DFT results

formula & space group & case & theory & remark & E_vac − E_CBM [eV] & expt. \\
\hline
anatase-type ZrO2 & I41/amd & (110) surface, 7.0 Å film & HSE06@PBE & - & 1.76 & ZrO2 (phase not stated): electron affinity 2.4 eV \\
YSc4N5 & C2/m & (100) surface, 18.8 Å film & GGA-PBE & - & 3.47 & - \\
C2Si & P3m1 & (11-20) surface plane, 5.9 Å film & LDA & - & 5.02 & - \\
ordered Si0.5Ge0.5O2 & Cmmm & (1 0 0) surface plane, 6.1 Å film & optB88-vdW & - & 5.45 & - \\
WMoS2Te2 & Cm & sheet, 1 layer & rVV10 & - & 4.11 & - \\
Cu2WP2Cl2 & - & Ta substituting for W in a sheet, 1 in 4 & GGA-PBE & doubtful & 4.25 & - \\
Si2AsP & - & sheet & HSE & doubtful & 3.58 & - \\
HfSe2 & - & two-dimensional crystal, under +1% of biaxial strain in its plane & GGA-PBE & - & 4.90 & - \\
Sb2SeTe2 & R3m & two-dimensional crystal, 2 layers & PBE+D3(BJ) & doubtful & 4.07 & - \\
Al2InN3 & P3m1 & (11-20) surface plane, 8.1 Å film & r²SCAN & - & 3.84 & - \\
Pb6S5Se & P-3m1 & (10-10) surface plane, 3.7 Å film & LAK & - & 3.45 & - \\
ordered Sn0.5Ge0.5Te & P4/mmm & (1 1 0) surface plane, 12.2 Å film & LDA & - & 4.00 & - \\
PtTe2 & - & two-dimensional crystal & rSCAN & - & 4.16 & - \\
WMoS2Se2 & Pm & sheet, 1 layer & LDA & doubtful & 3.83 & - \\
GeSiN2O & P2_1 & (1 0 0) surface plane, 9.7 Å film & HSE06@PBE & - & 3.48 & - \\
diamond-cubic Ge & Fd-3m & (001) surface, 4.3 Å film, hydrogen-capped & r²SCAN & - & 2.99 & - \\
ordered In0.5Ga0.5Sb & P3m1 & (11-20) surface plane, 4.5 Å film & GGA-PBEsol & - & 3.58 & - \\
GaInPAs & P3m1 & (11-20) surface plane, 4.1 Å film & HSE06@PBE & - & 3.42 & - \\
BaCl2 & - & (001) film, about 9 Å thick & r²SCAN+D4 & - & 1.17 & - \\
TiO2-II & Pbcn & (001) surface, 12.2 Å film & r²SCAN+rVV10 & - & 4.40 & TiO2 (phase not stated): electron affinity 4.1 eV \\
quartz (SiO2) & P3_121 & (0001) surface plane, 12.7 Å film & GGA-PBEsol & - & 4.60 & SiO2 (phase not stated): electron affinity 0.9 eV \\
VScAs2Br2 & Pm & two-dimensional crystal, 1 layer & r²SCAN & doubtful & 4.50 & - \\
Ga2AlAs2Sb & I-4m2 & (100) surface, 6.3 Å film & PBE+D3(BJ) & - & 4.73 & - \\
CoSbO4 & Imma & (110) surface, 4.2 Å film & HSE03 & - & 4.68 & - \\